At the PBEsol level, the Pt-Co-Ni compound Pt2CoNi5 in No. 71 shows a mean atomic volume of 11.8 Å3/atom. According to PBEsol, TiNbCaSrO6 in No. 47 has a mean atomic volume of 12.2 Å3/atom.